Computed values

We ran PBEsol on a (100)-oriented surface of lithium zinc thiophosphate (LiZnPS4) in I-4 (film thickness 11.4 Å) and found that its avg. NN distance r_NN is 2.124 angstrom, its z_max − z_min of the slab's atomic positions is 11.24 angstrom and its closest atom–atom distance is 1.972 angstrom.

When a neutral Ti-on-Pb antisite in Pb2ZrTiO6 in Pmm2 (30-atom cell, from the pure elements) is calculated with MACE-MPA-0 (machine-learned potential) (remark: doubtful: it relaxed to a cell whose proportions differ from the given one's by over 8%), the E_form is -1.98 eV.

When Ga substituting for Cu (Ga_Cu) in cupric oxide (CuO) in P6_3mc (x_Ga = 5.56%) is calculated with LDA, the lattice constant a is 3.056 angstrom, the lattice parameter c is 5.284 angstrom, the mean distance between the dopant and its 4 nearest neighbours is 1.851 angstrom and the relative variation of the volume per atom is 0.758 %.

We ran PBEsol on a (10-10)-oriented surface of wurtzite cadmium sulfide in P6_3mc (film thickness 14.3 Å) and found that its calculated band-gap energy is 1.32 eV. As measured, bulk CdS (P63mc) has a band gap of 2.4 eV (bulk).

When C substituting for N (C_N) (next to 3 In and 1 Sc) in InScN2 in P3m1 (+3.6% biaxial strain in the (0001) plane, 1/18 doping) is calculated with PBE, the calculated maximum gap around the Fermi energy is 0.342 eV and the calculated HOMO-LUMO energy gap ΔE_HL is 0.342 eV.

When rock-salt TaC in Fm-3m is calculated with PET-OMAD-S (machine-learned potential), the ΔH_f is -0.69 eV/atom. Experimentally, it has a formation enthalpy of -35 kcal/mol (298 K).

When C substituting for N (C_N) (next to 1 Ge and 2 Si) in GeSi5N8 in I-4 (1 in every 16 substituted) is calculated with PBE+D3(BJ), the net spin magnetisation per cell is 1 Bohr magnetons and the maximum local spin moment is 0.807 Bohr magnetons.

We ran PBE on a (001)-oriented surface of zinc tungstate (ZnWO4) in P2/c (film thickness 5.0 Å) and found that its ionisation energy is 7.83 eV.

We ran HSE06@PBE on a two-dimensional (2D) nanosheet of MoSeTe in P-3m1 (1L) (remark: doubtful) and found that its electron affinity χ is 3.05 eV.

We ran PET-OMAD-S+D3(BJ) (machine-learned potential) on a sheet of CdI2-type MgBr2 in P-3m1 (4 layers) and found that its cleavage energy E_cl is 0.32 J m⁻².

When a neutral Si vacancy (next to 1 C) in Si3CGe2 in Cm (30-atom cell, from the pure elements) is calculated with PBE (remark: doubtful: it includes the strain energy of another functional's geometry), the E_form is 1.63 eV.

We ran PBEsol on a (110)-oriented surface of MoWN in I4_1md (film thickness 6.0 Å) and found that its avg. NN distance r_NN is 1.995 angstrom, its z_max − z_min of the slab's atomic positions is 4.872 angstrom and its closest atom–atom distance is 1.913 angstrom.

When a two-dimensional (2D) nanosheet of B2CTe in P3m1 (3 monolayers) is calculated with rev-vdW-DF2 (remark: doubtful: differences from other cells or methods may come from unequal k-meshes, smearings or other settings), the N(E) within ~0.2 eV of E_F is 0.261 states/eV per atom.

We ran PBE on a neutral Cd antisite on the In site (Cd_In) in GaInCdO4 in Imma (supercell of 28 atoms) and found that its mean radial displacement of the defect's first coordination shell (positive outward) is 0.069 angstrom and its greatest distance moved by any host atom is 0.082 angstrom.

We ran PBE on In substituting for Ga (In_Ga) in Ti2GaCuO6 in R3 (1 in every 4 substituted) and found that its lattice constant a is 5.139 angstrom, its lattice parameter c is 14.09 angstrom, its mean distance between the dopant and its 6 nearest neighbours is 2.173 angstrom and its relative variation of the volume per atom is 2.594 %.

When TiZr2S3Se3 in R3 is calculated with PBE+D3(BJ), the lattice constant a is 6.247 angstrom, the lattice parameter c is 17.47 angstrom, the calculated density is 4.754 g/cm3, the avg. NN distance r_NN is 2.508 angstrom and the mean interlayer distance is 5.823 angstrom.

We ran r²SCAN on GaAl in P4/mmm and found that its N(E) within ~0.4 eV of E_F is 0.350 states/eV per atom.

We ran PBE on K substituting for Rb in rock-salt RbF in Fm-3m (1 in 16) and found that its lattice constant a is 5.725 angstrom, its mean distance between the dopant and its 6 nearest neighbours is 2.792 angstrom and its relative variation of the volume per atom is -0.933 %.

We ran PBE on P substituting for As (P_As) (site 2 of 4) in Al2Ga3As4Sb in Cm (1 in every 12 substituted) (remark: doubtful: it includes the strain energy of another functional's geometry) and found that its energy of substitution is -0.08 eV.

We ran WC on a neutral Zr antisite on the Hf site (Zr_Hf) in Nb4ZrHf3N8 in P-6m2 (supercell of 32 atoms) and found that its N(E) within ~0.4 eV of E_F is 0.364 states/eV per atom.

When a two-dimensional (2D) nanosheet of MoWSe4 is calculated with vdW-DF-cx, the ionisation energy is 5.50 eV.

We ran PET-OMat-S (machine-learned potential) on a (11-20)-oriented surface of ZnBe3S2Se2 in R3m (film thickness 9.0 Å) and found that its E_surf is 0.28 J m⁻².

When Pt4ZrLu in C2/m is calculated with SevenNet-l3i5 (machine-learned potential), the mean atomic volume is 18.2 Å^3/atom.

When a two-dimensional (2D) nanosheet of BiSbSe3 (at an in-plane biaxial strain of +1.5%) is calculated with RPBE (remark: doubtful), the ionisation energy is 5.68 eV.